First-principles data

HISS run on interstitial hydrogen near the interface between amorphous ZrO₂ and the underlying amorphous Al₂O₃, 2.7 Å into the amorphous Al2O3 from interface 1, bonded to 1 O at charge +1, bonded to 1 Al at charge -1 (remark: one site in one model; shallow levels aren't counted) finished: stable charge with the Fermi level at the VBM of amorphous ZrO2 = 1 e, stable charge with the Fermi level at the CBM of amorphous ZrO2 = -1 e